compound	symmetry	system	functional	remark	result
silicon	#227	Mo interstitial at the 90° Shockley partial dislocation, Burgers vector 1/6⟨112⟩, line along ⟨110⟩, glide plane (111), core structure: glide set, with the double-period reconstruction, one defect per 15.4 Å of line	DFT (r2SCAN)	this method missed its lab check	binding energy to the dislocation (positive if they attract, charge 0) 0.39 eV; binding energy to the dislocation (positive if they attract, charge +1) 0.40 eV
gallium(III) nitride	#186	phosphorus on the nitrogen sublattice at a threading edge dislocation with b = 1/3⟨11-20⟩, Burgers vector 1/3⟨11-20⟩, line along [0001], glide plane (1-100), core structure: 5/7 ring, one defect per 10.4 Å of line	dielectric-dependent r2SCAN hybrid on r2SCAN geometries	the same calculation in r2SCAN missed its lab check in Si	binding energy to the dislocation (positive if they attract, Fermi level 51% of the way up the gap, charge +1 at the core and 0 in the bulk) 2.97 eV